crystal, space group, system, method, remark, conduction band minimum below the vacuum level [eV]
W2Mo3Se10, -, "Se-site Te (TeSe) (site 2 of 5) in a sheet, 1 in 20", r2SCAN, doubtful, 3.85
Sn3PtS8, P2/m, "sheet, 2 layers", rev-vdW-DF2, -, 5.08
HfSn3S4Se4, Cm, "sheet, 1 layer", HSEsol+SOC, -, 5.68
bismuth sulfide (0001) surface, "R-3c, No. 167", 12.4 Å film, LDA, -, 3.93
Ga4BP4Sb, -, "(11-20) film, about 8 Å thick (on the ordered crystal's own axes), with N for the outermost P", WC, -, 4.14
HgGa2Se2, -, "(010)-oriented film, about 9 Å thick ({11-20} on the underlying hexagonal axes)", r2SCAN, -, 4.05
Sr2SbBr, R-3m, "(11-20) surface, 9.5 Å film", HSE06, -, 2.58
RbCdGeAs2, P-1, "(110) surface, 12.5 Å film", HSE06, -, 2.47
BaCdS2, Pnma, "(001) surface, 13.8 Å film", LDA, -, 3.84
In3NAsSb (010) surface, "Cm, No. 8", 8.2 Å film, r2SCAN, -, 4.18
RbNa2SbO4 (100) surface, "I-42m, No. 121", 14.9 Å film, HSE06, -, 3.23
ZrSn2S5Se, "Cm, No. 8", "two-dimensional structure, 1 layer", r²SCAN+D3(BJ), -, 5.57